Simulation summary

a shorted capacitor of wurtzite Al0.67Sc0.33N (0001) between Mo(110) electrodes, 8 cation planes thick, ordered alloy with zigzag chains of the rarer cation, bcc Mo strained to fit the film, single domain, with Mg in place of all the outermost cations at its top interface, at the top electrode by LDA on r2SCAN+rVV10 geometries (remark: the same calculation in r2SCAN+rVV10 missed its lab check; an interface reacted; includes any change in the interface's bonding) => change in the electron barrier on polarization switching (pointing away from the electrode minus toward it) 0.60 eV
short-circuited TiN(111)/Hf0.5Zr0.5O2(001)/TiN(111) capacitor with a polar Pca2_1 film and Ti-terminated electrodes, 8 cation planes thick, ordered alloy, rock-salt TiN strained to fit the film, abrupt single-domain model, polarization counted from cubic fluorite, with Mo in place of the metal of the electrode's first plane at its top interface, at the top electrode by r2SCAN+rVV10 (remark: this method missed its lab check; includes any change in the interface's bonding) => change in the electron barrier on polarization switching (pointing away from the electrode minus toward it) -0.58 eV, effective screening length -0.048 Å